{"compound": "diamond cubic Si", "space_group": "Fd-3m", "system": "N on Si's site, net spin 0 μB at charge +1 and 1 μB at charge 0", "method": "HISS", "remark": "other motions may carry the capture; the carrier changes its orbital on the way; one vibration describes it poorly; such barriers missed their lab check, and real ones can be far lower", "Marcus barrier for electron capture in charge state +1 [eV]": 0.08}
{"compound": "m-HfO₂", "system": "Rh interstitial, overall spin moment 1 μB when the defect charge is 0, 0 μB when it is -1", "method": "DD-r2SCAN", "remark": "one charge is never the lowest (negative U); a lower electronic state was found; one vibration describes it poorly; the host also self-traps holes; such barriers missed their lab check, and real ones can be far lower", "activation barrier for capture of a hole at charge -1, Marcus model [eV]": 1.40}